When the F–Y complex (F_O–Y_Zr) in monoclinic ZrO2 [P21/c, No. 14] (charge +1, spin 1/2, on the O site with 3 Zr at a mean 2.09 Å, about C1 symmetry, nucleus: Zr with 7 O at 2.06 to 2.27 Å, 4.3 Å from the atom with the most spin) is calculated with hybrid DFT (HSE06), the ⁹¹Zr nuclear quadrupole coupling constant (NQCC) is -32.8 MHz, the nuclear quadrupole coupling asymmetry η is 0.20, the site spin magnetisation (Voronoi-cell integration) is 0.000 electrons and the d contribution to the site's PAW-sphere spin magnetisation is -0.001 electrons.